Simulation summary

formula	symmetry	system	theory	remark	result
CaMgF4	P4/mmm	-	PBE	-	mean high-frequency relative permittivity 2.208; n∞ (orientational average) 1.486; birefringence Δn (ne − no) 0.007
2H-WSe2	-	neutral tungsten monovacancy, supercell size: 24 atoms	LDA	doubtful: the moment doesn't fit the electron count, so bands are partly filled on this k-mesh	calculated energy gap between occupied and unoccupied states 0.000 eV